Simulation summary

HISS+SOC gives K2AuBr2Cl2 (space group Cmmm) (-1.5% biaxial strain in the (001) plane) (remark: without LO-TO splitting) a highest optical phonon frequency at Γ of 281 cm-1. rVV10 gives Au3 F2 S1 (space group Immm, no. 71) (+2.4% axial strain along [100] at fixed cross-section) (remark: without LO-TO splitting) a highest optical phonon frequency at Γ of 290 cm-1. PBEsol predicts that ordered AlP0.25As0.75 (space group R3m, no. 160) (P = 6 GPa) (remark: without LO-TO splitting) has a highest optical phonon frequency at Γ of 466 cm-1. PET-OMat-S (machine-learned potential) gives Hf2PdNi3Al2 (space group P-4m2) (remark: without LO-TO splitting) a highest optical phonon frequency at Γ of 281 cm-1. HISS predicts that Au2 Ba1 Mg1 Sn1 (space group I-4m2, no. 119) (remark: without LO-TO splitting) has a highest optical phonon frequency at Γ of 197 cm-1. PBEsol gives Ag5 Mg1 Sr1 (space group I-4m2, no. 119) (-1.5% uniaxial deformation along [001]) (remark: without LO-TO splitting) a highest optical phonon frequency at Γ of 285 cm-1. HSE06 predicts that F6 Ga1 Rh1 (space group R-3, no. 148) (remark: without LO-TO splitting) has a highest optical phonon frequency at Γ of 657 cm-1. PET-OMAD-S (machine-learned potential) predicts that MgCu2SiTe4 (space group I-42m) (remark: without LO-TO splitting) has a highest optical phonon frequency at Γ of 351 cm-1. PBEsol gives Cu3Au-type Pt3Pb (remark: without LO-TO splitting) a highest optical phonon frequency at Γ of 157 cm-1. r2SCAN+rVV10 gives ordered In0.5Ga0.5Te (space group P3m1, no. 156) (remark: without LO-TO splitting) a highest optical phonon frequency at Γ of 248 cm-1. PET-OMat-S (machine-learned potential) gives Li2NaInCl6 (space group R3) (-2.4% biaxial strain in the (10-10) plane, other dimensions held) (remark: without LO-TO splitting) a highest optical phonon frequency at Γ of 284 cm-1. PET-MAD-S 1.6+D3(BJ) (machine-learned potential) predicts that ordered ZrS1.5Se0.5 (space group C2/m, no. 12) (remark: without LO-TO splitting) has a highest optical phonon frequency at Γ of 328 cm-1.